Calculated properties

When an O atom (bonded to 1 In, 1 Ga and 2 Zn; 2.55 Å from the defect) at an O vacancy (charge +2; the missing O was bonded to 2 In, 1 Ga and 1 Zn; nearest metals Zn at 2.2 Å, In at 2.5 Å, In at 2.6 Å, Ga at 3.0 Å and Ga at 3.3 Å) in amorphous InGaZnO4 of low density (5.53 g/cm³) is calculated with LAK on r²SCAN geometries (remark: such values missed their lab check; a learned potential made the glass; includes a lasting rearrangement of the glass), the C_Q (e²qQ/h) of ¹⁷O is -3.18 MHz.

When an O atom (bonded to 1 In and 3 Zn at 1.93 to 2.11 Å) in amorphous oxide with a metal composition of In:Ga:Zn = 1:1:2 (defect-free, quenched sample 2) is calculated with LAK on r²SCAN geometries (remark: such values missed their lab check; a learned potential made the glass), the C_Q (e²qQ/h) of ¹⁷O is 2.19 MHz.

We ran r²SCAN with semicore states on an O atom (bonded to 2 Ga and 1 Zn at 1.91 to 1.92 Å) in amorphous oxide with a metal composition of In:Ga:Zn = 1:2:1 (defect-free, quenched sample 1) (remark: such values missed their lab check; a learned potential made the glass) and found that its C_Q (e²qQ/h) of ¹⁷O is 3.02 MHz.